Simulation summary

formula & space group & system & method & remark & result \\
\hline
product complex of the gas-phase ligand exchange Co(CH2CHCH2)(CO)3 + SiH3N(CH3)2 → Co(N(CH3)2)(CO)3 + SiH3CH2CHCH2 & - & S = 0 & r2SCAN-D4//ωB97X-D3(BJ) & not checked against measurements & ΔH_298 with respect to the isolated reactants 104.8 kJ mol⁻¹ \\
O-vacancy defect in low-density a-InGaZnO$_{4}$ (5.24 g cm⁻³) & - & 168-atom model no. 7, E$_{F}$ = E$_{CBM}$, chemical potential from ½O$_{2}$ & HISS & a learned potential made the glass; not checked against measurements; corrected for the glass's own relaxation; a lower path may be missing & formation energy of the most stable site plus percolation barrier for migration, charge +2 4.74 eV \\
short-circuited Al(001)/BaTiO$_{3}$(001)/Al(001) capacitor with a tetragonal P4mm film & - & 17 cation planes thick, ending in BaO, fcc Al strained to fit the film, abrupt single-domain model, planes counted from the interface that the polarization points away from & r2SCAN+rVV10 & not checked against measurements; an electrode reconstructed & mean net Bader charge on the cations of cation layer 7 1.56 e; mean net Bader charge on the cations of cation layer 8 2.26 e; mean net Bader charge on the cations of cation layer 9 1.55 e; mean net Bader charge on the cations of cation layer 10 2.25 e; mean net Bader charge on the cations of cation layer 11 1.55 e; mean net Bader charge on the cations of cation layer 12 2.25 e \\
3C-SiC (F-43m) with As on 3.7% of the C sites (1.8×10²¹ cm⁻³) & - & periodic array of neutral dopants, at the undoped r2SCAN lattice, no spin-orbit coupling & r2SCAN meta-GGA & not checked against measurements & rigid-band E$_{F}$ − E$_{CBM}$ of the pure host at equal electron concentration 0.711 eV; Fermi-level DOS of the undoped crystal in the rigid-band approximation (RBA) at the same electron density n 4.3e+21 per eV per cm³ \\
gas-phase dissociative electron attachment e⁻ + SiMeI3 → SiMeI2 + I⁻ & - & - & PBE0-D3(BJ)//ωB97X-D3(BJ) & not checked against measurements & thermodynamic energy threshold E$_{thr}$ at 0 K 0.05 eV \\
amorphous SiO$_{2}$ with 4.1 OH/nm² & - & reaction O-[C3H9Si]* + MoO2Br2 → O-MoOBr2(O[C3H9Si])* at a full inhibitor layer of (dimethylamino)trimethylsilane (bound by SiMe3(NMe2) + H* → SiC3H9* + C2H7N; 2.8 per nm²), cell footprint 1.45 nm² & HSE06-D3(BJ)//r2SCAN+rVV10 & not checked against measurements; one patch of a glass that a learned potential made; the slab has a lower form & energy of the transition state with respect to the separated reactants 1.14 eV; E$_{a}$ from the adsorbed state 1.78 eV; ΔE$_{r}$ for forming the adsorbed products from the non-interacting reactants -0.36 eV \\
Mg and Hf co-doped wurtzite GaN (25% and 25% of cation sites, respectively) & - & fully relaxed, single Ga$_{24}$Mg$_{12}$Hf$_{12}$N$_{48}$ SQS & HSE06 hybrid DFT & the same calculation in r2SCAN+rVV10 missed its lab check & electronic dielectric constant in the basal plane 5.24; high-frequency dielectric constant parallel to the c axis 5.44 \\
hydroxylated ($\bar{1}$11) surface of monoclinic HfO$_{2}$ with 2.3 terminal and 2.3 bridging OH groups per nm² & - & O atom (bonded to C) of intact adsorbed CO, θ = 0.76 nm⁻² & r2SCAN ΔSCF on r2SCAN+rVV10 geometries & not checked against measurements; less sure, as electrons probably drifted into a level that the hole pulls down & O 1s binding energy shift relative to O bonded to C in gas-phase CO -2.19 eV; final-state relaxation contribution to the O 1s chemical shift from oxygen bonded to carbon in the free CO molecule -2.73 eV \\
MoSi2 & I4/mmm & Hf on Si's site & DFT (PBEsol) & not checked against measurements & relative formation energy of Hf (most stable site = 0) under extreme Mo-rich conditions, at which a native defect forms at no energy cost 0.00 eV; relative formation energy of Hf (most stable site = 0) under extreme Si-rich conditions, at which a native defect forms at no energy cost 5.70 eV; formation energy above that of the most favorable Hf site, for chemical potentials at the middle of their allowed range 1.39 eV \\
otherwise H-covered Si(001)-2×1 with rebonded SB steps & - & reaction SnCl4(g) → SnCl3* + Cl* (dissociative adsorption) at the two atoms of the upper terrace's last dimer (bare Si and bare Si), 4.73 nm² cell & HSE06-D3(BJ)//r2SCAN+rVV10 & not checked against measurements; a bare dimer is flat rather than buckled in some state & energy change on going from the separated reactants to the product -3.36 eV \\
SiH3N(CH3)2 adsorbed on Si-terminated ZrSi2(021) (axes c < a < b) & - & - & rev-vdW-DF2 & this method missed its lab check on binding energies & harmonic ΔG$_{ads}$ at 200 °C, 10 Pa 0.27 eV; harmonic ΔG$_{ads}$ at 300 °C, 10 Pa 0.57 eV; harmonic ΔG$_{ads}$ at 400 °C, 10 Pa 0.86 eV \\
reaction Al(CH3CH(CH2)CH3)2(EtCp)* → Al(CH3CH(CH2)CH3)(EtCp)* + CH3CH(CH2)CH3* on Al/Ni-terminated NiAl(110) & - & - & RPBE//rev-vdW-DF2 & this method puts whole depositions too far uphill & energy change of the surface reaction, each species adsorbed on its own -0.38 eV \\
beta-silicon carbide & - & Ni-on-Si substitution, 1 × 10^20 defects per cm^3, each with charge -1 and 3 unpaired electrons, no phonon scattering by free carriers & r2SCAN + T-matrix and Boltzmann transport & this method missed its lab check on dopants that give free carriers; the defect's scattering is probably a little low; leaves out scattering by the defect's spin or reorientation; may not be converged in the phonon mesh & LTC at 300 K with the defect modelled solely by changes in interatomic force constants 353 W/m-K \\
a bilayer of H-WSTe (Te-W-S from the bottom) on WSe2 in AbA BaB stacking & - & sites lettered from the bottom, anions in capitals, strained to a common lattice & HSE06 on r2SCAN+rVV10 geometries & not checked against measurements & computed bandgap energy 1.1 eV \\
amorphous Si3N4 with 4.3 NH2 and 4.3 NH per nm² & - & reaction N-H* + Zr(NMe2)4 → N-Zr(NMe2)3* + HNMe2 (Zr(NMe2)4 = tetrakis(dimethylamido)zirconium), 1.16 nm² cell & rev-vdW-DF2//r2SCAN+rVV10 & r2SCAN+rVV10 missed its lab check on barriers; crowded by its periodic images; its edge-sharing tetrahedra may be unusually reactive; one patch of a glass that a learned potential made; the slab has a lower form & E$_{a}$ from the adsorbed state 0.31 eV; energy of the transition state with respect to the separated reactants -0.68 eV \\
cubic Pt-Al compound PtAl & P2$_{1}$3, cubic & Pt vacancy defect & RPBE + dilute-defect thermodynamics & not checked against measurements & low-T effective defect formation energy, E$_{f}$^eff, for the on-stoichiometry crystal 1.41 eV \\